Computed values

vdW-DF-cx run on VNb2ZrSi4 [Pmmm], at 12 GPa finished: density of states N(E) averaged over approximately EF ± 0.2 eV = 0.548 states/eV per atom
LDA run on Ca2PdRh3Ge2P2 [C2] finished: density of states N(E) averaged over approximately EF ± 0.2 eV = 0.560 states/eV per atom
r²SCAN run on RbKO6 [C2/m] finished: density of states N(E) averaged over approximately EF ± 0.2 eV = 1.561 states/eV per atom
GGA-PBEsol run on Hf2OCl5 [I4/mmm], under biaxial strain of +2% in the (001) plane finished: density of states N(E) averaged over approximately EF ± 0.2 eV = 0.334 states/eV per atom, energy difference ΔE with respect to the unstrained lattice = 9.750 meV/atom, ⟨σ∥⟩ (tension positive) = 2.870 GPa
GGA-PBEsol run on Cr5Ir [P4/mmm], (100)-plane biaxial strain: -3%, cell clamped out of plane finished: density of states N(E) averaged over approximately EF ± 0.2 eV = 0.975 states/eV per atom, largest single-site spin moment (m_max) = 0.001 μ_B, energy difference ΔE with respect to the unstrained lattice = 49.37 meV/atom, ⟨σ∥⟩ (tension positive) = -23.95 GPa
PBEsol+SOC run on ScPtAuCu [Pmmm] finished: density of states N(E) averaged over approximately EF ± 0.2 eV = 0.720 states/eV per atom, mean Fermi velocity ⟨vF⟩ = 3.210 10⁵ m/s
r²SCAN run on Zr3Ir2Cu [P4/mmm], same cell size and shape as Zr3Co2Cu finished: density of states N(E) averaged over approximately EF ± 0.2 eV = 0.689 states/eV per atom
r2SCAN+SOC run on AgIn6Sb [P4/mmm] finished: density of states N(E) averaged over approximately EF ± 0.2 eV = 0.435 states/eV per atom
LDA run on Y2Ni3MnGe4 [P-4m2] finished: density of states N(E) averaged over approximately EF ± 0.2 eV = 0.579 states/eV per atom, largest single-site spin moment (m_max) = 2.507 μ_B
WC run on FePt2Ga [I4/mmm], uniaxial strain ∥ [001]: +2% finished: density of states N(E) averaged over approximately EF ± 0.2 eV = 0.686 states/eV per atom, mean Fermi velocity ⟨vF⟩ = 3.461 10⁵ m/s, spin polarisation near the Fermi level = -61.25 %, largest single-site spin moment (m_max) = 2.854 μ_B, energy difference ΔE with respect to the unstrained lattice = 2.709 meV/atom, uniaxial tensile stress (negative in compression) = 3.408 GPa
GGA-PBEsol run on Pt3TeSe3S2 [Cm], under biaxial strain of -3% in the (010) plane finished: density of states N(E) averaged over approximately EF ± 0.2 eV = 0.232 states/eV per atom, energy difference ΔE with respect to the unstrained lattice = 14.82 meV/atom, ⟨σ∥⟩ (tension positive) = -3.916 GPa
AM05 run on MnPdP [P-62m], magnetic configuration: parallel finished: density of states N(E) averaged over approximately EF ± 0.2 eV = 0.776 states/eV per atom, spin polarisation near the Fermi level = -24.12 %, largest single-site spin moment (m_max) = 2.905 μ_B
BEEF-vdW run on Co4Cu [R-3m] finished: density of states N(E) averaged over approximately EF ± 0.2 eV = 0.906 states/eV per atom, spin polarisation near the Fermi level = -67.45 %, largest single-site spin moment (m_max) = 1.619 μ_B
M06-SX run on SnTaMoS6 [P3m1], at 3 GPa finished: density of states N(E) averaged over approximately EF ± 0.2 eV = 0.175 states/eV per atom
HSE run on Mg2ZrAg [I4/mmm] finished: density of states N(E) averaged over approximately EF ± 0.2 eV = 0.353 states/eV per atom
r²SCAN run on W4CuAgGa2 [Pm], under biaxial strain of -1.5% in the (001) plane finished: density of states N(E) averaged over approximately EF ± 0.2 eV = 0.403 states/eV per atom, energy difference ΔE with respect to the unstrained lattice = 8.199 meV/atom, ⟨σ∥⟩ (tension positive) = -5.669 GPa